Simulation summary

Within TASK, an In vacancy near the interface of Al2O3 on In-terminated InP(001) (1.2 Å into the InP from interface 1, the upper cation-terminated (001) face of InP against Al2O3, at a site bonded to 2 O + 2 P) (remark: one site in one model; one charge is only metastable; the defect moves or rebonds away from this site; includes a wider rearrangement of the stack; not converged with the cell's size; a charge may be bound only by the small cell; the same calculation in HSE06 missed its lab check) is found to have a transition level above valence band of InP (+2/+1) of -0.15 eV.